DFT-r2SCAN predicts that Al3IrY4 (No. 25) (remark: metallic, and in good metals electrons carry most of the heat) has a Pugh ratio (K/G) of 2.18, a compressional wave velocity of 4.56 km/s, a shear sound velocity of 2.43 km/s, an average elastic wave velocity vm of 2.72 km/s, a θD of 281 K and a minimum lattice thermal conductivity of 0.63 W/(m K). DFT-r2SCAN predicts that ErSi (erbium monosilicide) (No. 62) has a C11 of 176 GPa, a C12 of 69.3 GPa, a C13 of 51.5 GPa, a C22 of 196 GPa, a C23 of 37.6 GPa and a C33 of 208 GPa. DFT-HSE06 gives Bi4S3Se3 (No. 26) a theoretical direct band gap of 1.68 eV, a theoretical band gap with SOC of 1.11 eV and a theoretical minimum direct band gap with spin-orbit coupling of 1.12 eV. r2SCAN+rVV10 predicts that Cs2Gd2S3Te (No. 156) has a CBM effective mass of 0.59 m₀.